Q: What does r2SCAN on r2SCAN+rVV10 geometries give for an F atom (in F4W; bonded to W; one of 2 alike) of the adsorbed product of the step WF5* → WF4* + F* (earlier: WF6 dissociates at its bond to F) on bare α-Al2O3(0001) (coverage 0.73 per nm²) (remark: the product may have lower forms; less sure, as electrons probably drifted into a level that the hole pulls down)?
A: The QTAIM charge of F in the presence of the core hole, including the hole's charge is 0.04 e and the change in adsorbate Bader electron population from the ground state to the core-hole state (overestimates electron transfer) is 0.37.

Q: What does r2SCAN on r2SCAN+rVV10 geometries give for an F atom (bonded to Si; the higher in binding energy of 2 such) of intact adsorbed SiF4 on bare (0001)-oriented β-Si₃N₄ surface (θ = 0.67 nm⁻²) (remark: the surface is metastable, as it has a lower form; partly dissociated, with a bond stretched by over 18%; at best metastable, as a reacted form is lower)?
A: The Bader charge on F in the ground state is -0.82 e, the QTAIM charge of F in the presence of the core hole, including the hole's charge is 0.01 e and the change in adsorbate Bader electron population from the ground state to the core-hole state (overestimates electron transfer) is 0.18.